Compound	Case	Method	Remark	Result
amorphous GaZnO_x (Ga/Zn = 5/1)	O atom (bonded to 3 Ga at 1.87 to 1.98 Å), pristine, quenched model 4	r2SCAN meta-GGA	such values missed their lab check; a learned potential made the glass	electric quadrupole coupling constant C_Q of the O-17 nucleus 5.13 MHz; asymmetry parameter of the nuclear quadrupole interaction 0.49
amorphous phase of InGaZnO4 (3 K/ps quench)	O atom (bonded to 3 In and 1 Zn; 3.50 Å from the defect) at an O vacancy holding one H (charge -1; as H on metal; the missing O was bonded to 1 In, 1 Ga and 1 Zn; nearest metals Ga at 1.6 Å, In at 1.9 Å, Zn at 1.9 Å, Ga at 3.2 Å and In at 3.5 Å)	r2SCAN meta-GGA	such values missed their lab check; a learned potential made the glass; metals trap two of the electrons, and in HSE06 such forms are almost never as stable as charge +1; includes a lasting rearrangement of the glass; the sign means little, as η is near 1	electric quadrupole coupling constant C_Q of the O-17 nucleus 2.16 MHz; asymmetry parameter of the nuclear quadrupole interaction 0.90
a-InGaZnO (In:Ga:Zn = 3:2:1)	O atom (bonded to 1 In, 1 Ga and 1 Zn; 2.54 Å from the defect) at interstitial H (charge -1; as H on metal; nearest metals Zn at 1.8 Å, In at 1.8 Å, In at 2.7 Å, Zn at 3.3 Å and Zn at 3.3 Å)	LAK on r²SCAN geometries	such values missed their lab check; a learned potential made the glass; usually not the lowest form at this charge	electric quadrupole coupling constant C_Q of the O-17 nucleus 4.96 MHz
amorphous InZnO_x (In/Zn = 1/2)	O atom (bonded to 4 Zn; 3.22 Å from the defect) at interstitial H (charge -1; as a hydroxyl; nearest metals Zn at 2.5 Å, Zn at 2.5 Å, In at 2.7 Å, In at 2.9 Å and Zn at 3.0 Å)	r2SCAN meta-GGA	such values missed their lab check; a learned potential made the glass; it may ionize in a larger cell; metals trap two of the electrons, and in HSE06 such forms are almost never as stable as charge +1; includes a lasting rearrangement of the glass	electric quadrupole coupling constant C_Q of the O-17 nucleus 2.56 MHz; asymmetry parameter of the nuclear quadrupole interaction 0.37
a-InGaZnO (In:Ga:Zn = 2:3:1)	O atom (bonded to 3 In and 1 Ga; 2.59 Å from the defect) at interstitial H (charge -1; as H on metal; nearest metals Ga at 1.9 Å, Ga at 2.0 Å, In at 2.0 Å, Zn at 2.6 Å and In at 3.3 Å)	r2SCAN meta-GGA	such values missed their lab check; a learned potential made the glass; usually not the lowest form at this charge	electric quadrupole coupling constant C_Q of the O-17 nucleus 2.49 MHz; asymmetry parameter of the nuclear quadrupole interaction 0.49
amorphous InGaO_x (In/Ga = 1/1)	O atom (bonded to 1 In and 2 Ga; 2.60 Å from the defect) at an O vacancy with one H 2.1 Å away (charge -1; as H on metal; the missing O was bonded to 2 In and 1 Ga; the metals nearest to the vacant site are Ga at 1.6 Å, In at 2.0 Å, In at 2.2 Å, In at 3.7 Å and Ga at 3.7 Å)	HSE06 on r²SCAN geometries	such values missed their lab check; a learned potential made the glass; it may ionize in a larger cell; metals trap two of the electrons, and in HSE06 such forms are almost never as stable as charge +1	electric quadrupole coupling constant C_Q of the O-17 nucleus 5.84 MHz
a-InGaZnO (In:Ga:Zn = 4:2:3)	O atom (bonded to 2 In and 2 Zn; 3.18 Å from the defect) at an O vacancy with one H 2.2 Å away (charge -1; as H on metal; the missing O was bonded to 2 In and 2 Ga; the metals nearest to the vacant site are In at 1.5 Å, Zn at 1.7 Å, In at 2.3 Å, Ga at 2.8 Å and Ga at 3.7 Å)	LAK on r²SCAN geometries	such values missed their lab check; a learned potential made the glass; metals trap two of the electrons, and in HSE06 such forms are almost never as stable as charge +1	electric quadrupole coupling constant C_Q of the O-17 nucleus 1.04 MHz
amorphous GaZnO_x (Ga/Zn = 2/1)	O atom (bonded to 1 Ga and 2 Zn; 3.36 Å from the defect) at interstitial H (charge -1; as H on metal; nearest metals Ga at 1.6 Å, Ga at 2.7 Å, Zn at 2.8 Å, Zn at 3.0 Å and Ga at 3.0 Å)	HSE06 on r²SCAN geometries	such values missed their lab check; a learned potential made the glass; usually not the lowest form at this charge; includes a lasting rearrangement of the glass	electric quadrupole coupling constant C_Q of the O-17 nucleus 5.33 MHz
amorphous In-Ga-Zn oxide (In:Ga:Zn = 1:4:1)	O atom (bonded to 2 Ga and 1 Zn at 1.88 to 1.90 Å), defect-free, quenched sample 5	HSE06 on r²SCAN geometries	such values missed their lab check; a learned potential made the glass	electric quadrupole coupling constant C_Q of the O-17 nucleus 3.89 MHz
amorphous In-Ga oxide (In:Ga = 2:1)	O atom (bonded to 2 In and 1 Ga; to 2 In and 2 Ga without the defect; 3.64 Å from the defect) at an O vacancy holding one H (charge -1; as H on metal; the missing O was bonded to 2 In and 2 Ga; nearest metals In at 1.9 Å, Ga at 2.1 Å, In at 2.2 Å, Ga at 2.3 Å and Ga at 3.4 Å)	LAK on r²SCAN geometries	such values missed their lab check; a learned potential made the glass; it may ionize in a larger cell; metals trap two of the electrons, and in HSE06 such forms are almost never as stable as charge +1; includes a lasting rearrangement of the glass	electric quadrupole coupling constant C_Q of the O-17 nucleus 5.73 MHz
amorphous In-Ga oxide (In:Ga = 3:1)	O atom (bonded to 3 In and 1 Ga; 3.52 Å from the defect) at interstitial H (charge +1; as a hydroxyl; nearest metals In at 2.4 Å, In at 2.4 Å, In at 2.8 Å, In at 2.9 Å and In at 2.9 Å)	r2SCAN meta-GGA	such values missed their lab check; a learned potential made the glass	electric quadrupole coupling constant C_Q of the O-17 nucleus 2.80 MHz; asymmetry parameter of the nuclear quadrupole interaction 0.78
amorphous GaZnO_x (Ga/Zn = 1/2)	O atom (bonded to 2 Ga and 1 Zn; 3.86 Å from the defect) at interstitial H (charge -1; as H on metal; nearest metals Zn at 1.6 Å, Zn at 1.7 Å, Ga at 2.7 Å, Zn at 3.0 Å and Ga at 3.5 Å)	r2SCAN meta-GGA	such values missed their lab check; a learned potential made the glass; usually not the lowest form at this charge; includes a lasting rearrangement of the glass	electric quadrupole coupling constant C_Q of the O-17 nucleus 4.39 MHz; asymmetry parameter of the nuclear quadrupole interaction 0.79
amorphous Ga-Zn oxide (Ga:Zn = 1:1)	O atom (bonded to 2 Ga and 2 Zn at 1.90 to 2.00 Å), defect-free, quenched sample 4	r2SCAN meta-GGA	such values missed their lab check; a learned potential made the glass	electric quadrupole coupling constant C_Q of the O-17 nucleus 1.63 MHz; asymmetry parameter of the nuclear quadrupole interaction 0.57
a-InGaZnO (In:Ga:Zn = 1:2:1)	O atom (bonded to 2 Ga and 2 Zn; to 2 Ga and 1 Zn without the defect; 2.35 Å from the defect) at an O vacancy with one H 2.4 Å away (charge -1; as H on metal; the missing O was bonded to 3 Ga; the metals nearest to the vacant site are Ga at 1.4 Å, Zn at 2.0 Å, Ga at 2.3 Å, Zn at 3.0 Å and Ga at 3.2 Å)	HSE06 on r²SCAN geometries	such values missed their lab check; a learned potential made the glass; metals trap two of the electrons, and in HSE06 such forms are almost never as stable as charge +1	electric quadrupole coupling constant C_Q of the O-17 nucleus -3.97 MHz
a-InGaZnO (In:Ga:Zn = 2:1:3)	O atom (bonded to 2 In, 1 Ga and 2 Zn; 3.34 Å from the defect) at an O vacancy (charge +2; the missing O was bonded to 2 In and 1 Zn; nearest metals In at 2.3 Å, In at 2.5 Å, Zn at 2.8 Å, Ga at 2.9 Å and Ga at 3.0 Å)	r2SCAN meta-GGA	such values missed their lab check; a learned potential made the glass	electric quadrupole coupling constant C_Q of the O-17 nucleus 3.48 MHz; asymmetry parameter of the nuclear quadrupole interaction 0.79
a-InGaZnO (In:Ga:Zn = 3:1:1)	O atom (bonded to 1 In, 1 Ga and 1 Zn at 1.82 to 2.11 Å), pristine, quenched model 7	HSE06 on r²SCAN geometries	such values missed their lab check; a learned potential made the glass	electric quadrupole coupling constant C_Q of the O-17 nucleus 5.41 MHz
a-InGaZnO (In:Ga:Zn = 1:1:2)	O atom (bonded to 1 In, 1 Ga and 1 Zn at 1.85 to 2.10 Å) (the higher in coupling of 2 such), pristine, quenched model 7	r2SCAN meta-GGA	such values missed their lab check; a learned potential made the glass	electric quadrupole coupling constant C_Q of the O-17 nucleus 5.39 MHz; asymmetry parameter of the nuclear quadrupole interaction 0.35
a-InGaZnO (In:Ga:Zn = 5:1:6)	O atom (bonded to 2 In and 2 Zn; 2.85 Å from the defect) at interstitial H (charge +1; as a hydroxyl; nearest metals Zn at 2.4 Å, Zn at 2.4 Å, In at 2.6 Å, Ga at 2.7 Å and In at 2.9 Å)	r2SCAN meta-GGA	such values missed their lab check; a learned potential made the glass	electric quadrupole coupling constant C_Q of the O-17 nucleus 2.26 MHz; asymmetry parameter of the nuclear quadrupole interaction 0.54
amorphous InZnO_x (In/Zn = 5/1)	O atom (bonded to 4 In; 2.83 Å from the defect) at interstitial H (charge -1; as H on metal; nearest metals In at 1.9 Å, In at 2.0 Å, Zn at 2.7 Å, In at 2.9 Å and In at 3.5 Å)	r2SCAN meta-GGA	such values missed their lab check; a learned potential made the glass; usually not the lowest form at this charge; includes a lasting rearrangement of the glass	electric quadrupole coupling constant C_Q of the O-17 nucleus 3.12 MHz; asymmetry parameter of the nuclear quadrupole interaction 0.27
amorphous InZnO_x (In/Zn = 2/1)	O atom (bonded to 2 In and 2 Zn at 2.00 to 2.19 Å), pristine, quenched model 4	HSE06 on r²SCAN geometries	such values missed their lab check; a learned potential made the glass; the sign means little, as η is near 1	electric quadrupole coupling constant C_Q of the O-17 nucleus -2.49 MHz
am-In2O3	O atom (bonded to 3 In; 3.24 Å from the defect) at an O vacancy (charge +2; the missing O was bonded to 4 In; nearest metals In at 2.5 Å, In at 2.5 Å, In at 2.5 Å, In at 2.7 Å and In at 3.5 Å)	HSE06 on r²SCAN geometries	such values missed their lab check; a learned potential made the glass	electric quadrupole coupling constant C_Q of the O-17 nucleus 5.57 MHz
amorphous In-Zn oxide (In:Zn = 1:3)	O atom (bonded to 1 In and 3 Zn; 3.31 Å from the defect) at an O vacancy (charge +2; the missing O was bonded to 4 Zn; nearest metals Zn at 2.2 Å, Zn at 2.4 Å, Zn at 2.5 Å, Zn at 2.8 Å and Zn at 3.5 Å)	LAK on r²SCAN geometries	such values missed their lab check; a learned potential made the glass; the sign means little, as η is near 1	electric quadrupole coupling constant C_Q of the O-17 nucleus 2.37 MHz
amorphous InGaO_x (In/Ga = 1/5)	O atom (bonded to 1 In and 2 Ga at 1.82 to 2.04 Å), pristine, quenched model 3	HSE06 on r²SCAN geometries	such values missed their lab check; a learned potential made the glass	electric quadrupole coupling constant C_Q of the O-17 nucleus 4.89 MHz
amorphous In-Ga-Zn oxide (In:Ga:Zn = 1:1:4)	O atom (bonded to 1 In, 1 Ga and 2 Zn; 3.63 Å from the defect) at interstitial H (charge -1; as a hydroxyl; nearest metals Zn at 2.4 Å, Ga at 2.6 Å, Zn at 2.6 Å, Ga at 2.7 Å and Zn at 2.8 Å)	HSE06 on r²SCAN geometries	such values missed their lab check; a learned potential made the glass; the structure isn't a minimum in HSE06; it may ionize in a larger cell; metals trap two of the electrons, and in HSE06 such forms are almost never as stable as charge +1; includes a lasting rearrangement of the glass	electric quadrupole coupling constant C_Q of the O-17 nucleus 3.12 MHz
amorphous InGaO_x (In/Ga = 1/2)	O atom (bonded to 3 Ga; 2.63 Å from the defect) at an O vacancy holding one H (charge -1; as H on metal; the missing O was bonded to 2 In and 1 Ga; nearest metals In at 1.9 Å, In at 1.9 Å, Ga at 1.9 Å, In at 3.3 Å and Ga at 3.5 Å)	r2SCAN meta-GGA	such values missed their lab check; a learned potential made the glass; metals trap two of the electrons, and in HSE06 such forms are almost never as stable as charge +1	electric quadrupole coupling constant C_Q of the O-17 nucleus 4.87 MHz; asymmetry parameter of the nuclear quadrupole interaction 0.34
amorphous In-Zn oxide (In:Zn = 1:1)	O atom (of a hydroxyl; neighbours In at 2.07 Å (which has 5 O), In at 2.30 Å (6 O), In at 2.47 Å (6 O); H at 1.010 Å; 1.01 Å from the defect) at interstitial H (charge +1; as a hydroxyl; nearest metals In at 2.6 Å, Zn at 2.6 Å, In at 2.6 Å, In at 2.7 Å and In at 3.2 Å)	r2SCAN meta-GGA	such values missed their lab check; a learned potential made the glass	electric quadrupole coupling constant C_Q of the O-17 nucleus 4.21 MHz; asymmetry parameter of the nuclear quadrupole interaction 0.56
amorphous GaZnO_x (Ga/Zn = 1/5)	O atom (bonded to 4 Zn; 3.03 Å from the defect) at an O vacancy (charge 0; the missing O was bonded to 1 Ga and 3 Zn; nearest metals Zn at 1.5 Å, Zn at 1.6 Å, Zn at 1.6 Å, Ga at 2.6 Å and Zn at 3.2 Å)	LAK on r²SCAN geometries	such values missed their lab check; a learned potential made the glass	electric quadrupole coupling constant C_Q of the O-17 nucleus -1.36 MHz